We ran hybrid DFT (HSE06) on Pb_In (site 4 of 4) in monoclinic ordered In0.5Ga0.5As0.875Sb0.125 (Pm, monoclinic) (1 in every 8 substituted) and found that its calculated HOMO-LUMO gap is 0.000 eV.
When Pt_Pd in a sheet of PdF4 (palladium tetrafluoride) (1 in every 4 substituted) is calculated with HISS, the calculated HOMO-LUMO gap is 1.682 eV.